Computed values

Task: estimate the r2SCAN+D3(BJ) result for GeCrTe3 in R-3.
Answer: lattice parameter a 6.863 Å, unit cell dimension c 20.67 Å, D_calc 5.995 g/cm³, nearest-neighbor distance averaged over all atoms 2.583 Å and average spacing between adjacent layers 6.891 Å
In experiments on GeCrTe3 (R-3), a = 6.83, c = 20.569 Å (trigonal) and the density is 6.091 g/cm³ (trigonal, 293 K, calculated from X-ray cell).

Task: estimate the DFT (PBEsol) result for magnesium-site cadmium (site 6 of 7) in Mg10InAs in Amm2 (3.33% Cd doping).
Answer: lattice parameter a 10.23 Å, b-axis length 3.231 Å, unit cell dimension c 15.78 Å, average distance from the dopant site to its 12 nearest neighbors 3.123 Å and relative change in volume per atom -0.262 %

Q: What does DFT-LDA give for IrNiSi4 in C2/m?
A: The lattice parameter a is 6.751 Å, the b-axis length is 3.905 Å, the unit cell dimension c is 6.762 Å, the D_calc is 7.170 g/cm³, the nearest-neighbor distance averaged over all atoms is 2.351 Å and the mean separation ⟨d⟩ between iridium and its 8 closest neighbors is 2.425 Å.

Q: What does DFT (PBEsol) give for a film with its surfaces parallel to the (110) planes of MgZnO2 (thickness ≈ 8 Å, indexed as {100} in the underlying cubic cell)?
A: The lattice parameter a is 4.238 Å, the b-axis length is 4.248 Å, the nearest-neighbor distance averaged over all atoms is 2.109 Å and the thickness between the outermost atoms is 6.488 Å.